Simulation summary

RPBE//rev-vdW-DF2 predicts that the reaction N2H4* + Br* → NH2NH* + HBr* on Mo(321) precovered with 6.3 Br per nm² (1.11 nm² cell) (remark: the layer rearranges into a higher form than its reference, and a lower one may exist) has a reaction barrier referenced to the separately adsorbed reactants of 1.94 eV and a reverse reaction barrier with respect to separately adsorbed products of 1.06 eV.
r²SCAN+rVV10//rev-vdW-DF2 predicts that the reaction Ni(CH3CH(CH2)CH3)Cl* + H* → NiCl* + CH3CH(CH3)CH3* on Al-terminated NiAl(100) (remark: the same calculation in rev-vdW-DF2 missed its lab check) has a reaction barrier referenced to the separately adsorbed reactants of 1.02 eV.
optB88-vdW//rev-vdW-DF2 predicts that the surface reaction RuCl2(CO)3(ads) + O(ads) → RuCl2(CO)2(ads) + CO2(ads) on Ru(0001) bearing 10.1 preadsorbed O per nm² (supercell area of 1.59 nm²) (remark: the same calculation in rev-vdW-DF2 missed its lab check on clean surfaces' barriers; the barrier may be too high, as the path starts above the reactants' lowest state; the barrier may be too low, as DFT didn't follow the whole path; a lower path may have been missed; DFT didn't follow the whole path) has a reaction barrier referenced to the separately adsorbed reactants of 2.11 eV.
optB88-vdW//rev-vdW-DF2 gives H2O_ad + O_ad → 2 OH_ad on the mixed Al–Ru termination of RuAl(110) (remark: the same calculation in rev-vdW-DF2 missed its lab check) a reaction barrier referenced to the separately adsorbed reactants of 0.30 eV.
r²SCAN+rVV10//rev-vdW-DF2 predicts that the reaction Al(CH3)2* + RhCl(CO)2* → Al(CH3)2Cl* + Rh(CO)2* on Rh(100) (remark: the same calculation in rev-vdW-DF2 missed its lab check) has a reaction barrier referenced to the separately adsorbed reactants of 0.38 eV.
r²SCAN+rVV10//rev-vdW-DF2 gives the reaction Ir(MeCp)(chd)* + O* → Ir(chd)* + cyclo[C(CH3)(O)CHCHCHCH]* on Ir(111) precovered with 5.0 O per nm² (1.61 nm² cell, chd: 1,3-cyclohexadiene) (remark: the same calculation in rev-vdW-DF2 missed its lab check on clean surfaces' barriers; the path may rise further; only an estimate, as no saddle converged) a reaction barrier referenced to the separately adsorbed reactants of 2.18 eV.
r²SCAN+rVV10//rev-vdW-DF2 predicts that the reaction Ti(N(CH3)2)2Cl2* + SiCl3* → Ti(N(CH3)2)2Cl* + SiCl4* on Si/Ti-terminated C54-TiSi2(131) (axes a < b < c) (remark: the same calculation in rev-vdW-DF2 missed its lab check; close to its periodic image, so may depend on the cell's size; only an estimate, as no saddle converged; further bonds break past the saddle; the top lies below the separated reactants or products) has a reaction barrier referenced to the separately adsorbed reactants of 1.48 eV.
RPBE//rev-vdW-DF2 predicts that the reaction AlI2* + CuCl* → AlClI2* + Cu* on Al/Cu-terminated θ-CuAl2(101) (remark: the saddle is only one stage's, and another may be higher; DFT didn't follow the whole path) has a reaction barrier referenced to the separately adsorbed reactants of 0.17 eV.
r²SCAN+rVV10//rev-vdW-DF2 predicts that the reaction NH3* + I* → NH2* + HI* on Sc/Si-terminated ScSi(010) (axes c < a < b) (remark: the same calculation in rev-vdW-DF2 missed its lab check; a lower path, on which other bonds change too, may exist) has a reaction barrier referenced to the separately adsorbed reactants of 2.44 eV.
RPBE//rev-vdW-DF2 predicts that the reaction MoF5* + H* → MoF4* + HF* on Si-terminated Mo3Si(110) precovered with 14.8 H per nm² (1.35 nm² cell) (remark: the layer rearranges into a higher form than its reference, and a lower one may exist; it may split as it lands; only an estimate, as no saddle converged) has a reaction barrier referenced to the separately adsorbed reactants of 1.95 eV.
r²SCAN+rVV10//rev-vdW-DF2 predicts that adsorbed H2 reacting with adsorbed Cl to give adsorbed HCl plus adsorbed H on the Al/Sc-terminated (111) surface of Al3Sc precovered with 8.6 Cl per nm² (supercell area of 1.16 nm²) (remark: the same calculation in rev-vdW-DF2 missed its lab check on clean surfaces' barriers) has a reaction barrier referenced to the separately adsorbed reactants of 1.36 eV and a reverse reaction barrier with respect to separately adsorbed products of 0.49 eV.